Simulation summary

r2SCAN+rVV10 run on one H2 molecule on free-standing graphene with a trivacancy (remark: r2SCAN+rVV10 missed its lab check on the few such cases measured; the molecule can also react with the sheet) finished: adsorption energy (in its physisorption well, negative if bound) = -0.054 eV
rev-vdW-DF2 run on silicon atom adsorbed on the (100) surface of copper, 1.7 Si atoms per nm², energetically preferred site (remark: this method missed its lab check on pure metals) finished: adsorption energy (Si taken from solid Si, negative if exothermic) = 0.03 eV